Computed values

SnSb2O7 in P2_1/c by r2SCAN+rVV10 → net spin moment 0.00 Bohr magnetons per atom
K2BaTe2 in P-3m1 by r2SCAN+rVV10 → net spin moment 0.00 Bohr magnetons per atom